Simulation summary

formula  symmetry  case  functional  remark  result  experiment
BiS₄Y₆  Cmcm, #63  -  r2SCAN+rVV10  -  G-modulus 41 GPa; Young's modulus of elasticity 105 GPa  -
Au₆In₄K  P-6, #174  -  r2SCAN+rVV10  -  G-modulus 18 GPa; Young's modulus of elasticity 51 GPa  -
Hf₃O₁₂Sn₄Ti  Pm, #6  -  r2SCAN  -  ΔHf -2.63 eV atom⁻¹  -
MgPdZn₂  Fm-3m, #225  -  r2SCAN+rVV10  -  weighted surface energy γ̄ (Wulff shape) 1.25 J/m^2; flatness of the Wulff polyhedron 1; elongation of the equilibrium morphology 1; Wulff shape sphericity Ψ 0.98; formation energy of a 5-nanometer particle -0.224 eV atom⁻¹  -
Ba₃Nb₄O₁₂  Im-3m, #229  -  HSE06  -  largest site-resolved magnetic moment 0.08 μB; saturation magnetic polarisation Js 0.03 T  -
TmPt2Cu  P4/mmm  (111) surface  r2SCAN  -  surface energy 1.49 J/m^2  -
La₃Si  Pnma, #62  -  PBEsol  -  incompressibility 42 GPa  -
Mg₃MoO₆  R3, #146  (10-14) surface plane  r2SCAN+U  may be polar  surface energy 1.19 J/m^2  -
GeLaTi  P4/nmm, #129  (001) surface plane  r2SCAN  -  workfunction 2.51 eV  -
β-lanthanum scandium borate  -  -  r2SCAN  -  ΔHf -3.30 eV atom⁻¹  -
ilmenite-type ZnTiO3  R-3  -  HSE06  -  calculated band gap 4.78 eV  band gap 3.1 eV
AgIn₇Mg₄  C2/m, #12  -  r2SCAN+rVV10  -  incompressibility 52 GPa  -